[DFT (LDA)] Sb₂Te₃ (space group Fdd2): E_form = -0.02 eV atom⁻¹; vs experiment: Sb2Te3 (rhombohedral, R-3m): formation enthalpy = -56.5 kJ/mol, or -0.117 eV/atom (298 K)
[r2SCAN-L] Mg₂WPd₉ (space group P4/mmm): density of states within about 0.4 eV of the Fermi energy = 0.662 states/eV per atom
[PET-MAD-S 1.6 (machine-learned potential)] PdW15 (space group R-3m), close pair: pair interaction energy E_int (negative values indicate attraction) = -0.349 eV
[r2SCAN+rVV10] CoPd7 (space group Fm-3m): density of states within about 0.4 eV of the Fermi energy = 0.951 states/eV per atom, spin polarisation near the Fermi level = -43.78 %, maximum local spin moment = 2.398 μB
[DFT-PBEsol] tetragonal spinel MnV₂O₄ (space group I4₁/amd), point defect In_Mn, 1 in 4 (remark: not the ground state): density of states within about 0.4 eV of the Fermi energy = 0.740 states/eV per atom, spin polarisation near the Fermi level = 55.61 %, net spin magnetic moment per cell = 29.97 μB, maximum local spin moment = 3.939 μB
[DFT-r2SCAN] ordered In₀.₈Ga₀.₂P₀.₄As₀.₆ (space group C2): average volume per atom = 26.1 Å³ per atom
[DFT-r2SCAN] HfN(101̄0) surface (space group P6₃/mmc), 10.8 Å film: density of states within about 0.2 eV of the Fermi energy = 0.357 states/eV per atom
[DFT-PBEsol] Ru3CuAl2 (space group P-3m1), (11-20) surface, 8.4 Å film: density of states within about 0.2 eV of the Fermi energy = 1.070 states/eV per atom
[vdW-DF-cx] Y₂VAsO₈ (space group I4̄m2): direction-averaged hole mass m_h (harmonic mean) = 3.876 m_e
[revTPSS] MgAcReO6 (space group P312), (11-20) surface, 10.5 Å film: calculated direct gap E_g,dir = 1.126 eV
[r2SCAN+D3(BJ)-ATM] ScOI, 2D slab: ionisation energy = 6.02 eV
[HISS] CsScCdBr₆ (space group P312), point defect Se_Br, 1 in 18 (remark: doubtful): calculated widest gap in the density of states around E_F = 2.313 eV
[HISS] Mo₆Cr₇ (space group R3̄m): calculated electronic band gap = 0.00 eV
[optPBE-vdW] Sc₂CuS₂Te₂O₁₄ (space group P1̄) (remark: doubtful: it includes the strain energy of another functional's geometry): E_form = -1.91 eV atom⁻¹
[DFT-PBEsol] O3-NaCoO₂(112̄0) surface, 8.7 Å film (remark: doubtful): ionisation energy = 3.63 eV
[TM] Cu₂MoBr₆ (space group R3̄): density of states within about 0.2 eV of the Fermi energy = 0.534 states/eV per atom, spin polarisation near the Fermi level = 97.88 %, maximum local spin moment = 1.936 μB
[r2SCAN+D3(BJ)] Nb₂CSe₂ (space group R3̄m), 2D slab, 2 layers: calculated electronic band gap = 0.00 eV
[DFT-HSE06] Ga₃AlNP₃ (space group P3m1), neutral point defect Ga_Al, 32-atom cell: calculated widest gap in the density of states around E_F = 0.255 eV, calculated energy of the lowest unoccupied state relative to the highest occupied state = 0.255 eV
[r2SCAN+rVV10] ScZr₂Co(100) surface (space group Pnma), 9.2 Å film (remark: doubtful: it includes the strain energy of another functional's geometry): E_surf = 2.04 J/m²
[DFT-HSE06] ordered K₂LiAs₀.₅Sb₀.₅ (space group Amm2): calculated electronic band gap = 1.31 eV
[DFT-PBEsol] NaCl-type ScS, point defect B_S, 1 in 16 (remark: doubtful): substitutional energy = 2.37 eV
[DFT (LDA)] CaPdCd (space group Pnma), neutral point defect V_Ca, 24-atom cell: density of states within about 0.4 eV of the Fermi energy = 0.398 states/eV per atom
[DFT-PBEsol] ordered Mg₀.₈Zn₀.₂In (space group P1̄), neutral point defect Mgᵢ, 30-atom cell (remark: doubtful: a label or description may not fit the structure that was computed): density of states within about 0.4 eV of the Fermi energy = 0.377 states/eV per atom
[DFT-r2SCAN] ordered AlP₀.₁₂₅As₀.₆₂₅Sb₀.₂₅ (space group Cm), neutral point defect V_Al (site 5 of 8), 32-atom cell: calculated widest gap in the density of states around E_F = 0.458 eV, calculated energy of the lowest unoccupied state relative to the highest occupied state = 0.000 eV